Computed values

orthorhombic ZnSnN2 (space group Pna21) / r2SCAN+rVV10 / D_calc 6.59 g/cm^3 / formation energy with respect to competing phases -107 meV/atom / E_coh 3.84 eV per atom
PaVO5 (space group Pbcm) / r2SCAN+U / D_calc 6.38 g/cm^3 / formation energy with respect to competing phases -27 meV/atom
CdP2 (cadmium diphosphide) (space group P63/mmc) / optB86b-vdW / D_calc 4.50 g/cm^3 / formation energy with respect to competing phases 187 meV/atom / electronic DOS g(E_F) 0.11 per eV per atom; vs lab value: CdP2 (α, Pna21): density 4.19 g/cm³ (single crystal, directly measured density)
GaAlO3 (space group Pna21) / DFT (r2SCAN) / D_calc 5.00 g/cm^3 / formation energy with respect to competing phases 27 meV/atom / E_coh 5.66 eV per atom
SiTeS (space group P21/c) / r2SCAN+rVV10 / D_calc 3.57 g/cm^3 / formation energy with respect to competing phases 28 meV/atom / E_coh 3.86 eV per atom
Cu2CdSnTeSe3 (space group Cm) / r2SCAN+rVV10 / D_calc 5.87 g/cm^3 / formation energy with respect to competing phases 21 meV/atom / E_coh 3.32 eV per atom
Ba7SrTi8O24 (space group I4mm) / hybrid DFT (HSE06) / D_calc 5.90 g/cm^3 / formation energy with respect to competing phases 4 meV/atom
La2Ir5B4 (space group Fmmm) / DFT (r2SCAN) / D_calc 13.36 g/cm^3 / formation energy with respect to competing phases -15 meV/atom / E_coh 7.01 eV per atom / electronic DOS g(E_F) 0.26 per eV per atom